## Al_In + H near the interface of amorphous HfO2 on amorphous In3GaZn2O8, z = 3.3 Å into amorphous In3GaZn2O8, with z = 0 at interface 1
TASK results
remark: one site in one model; shallow levels aren't counted
stable defect charge from VBM to CBM of amorphous In3GaZn2O8: 1 e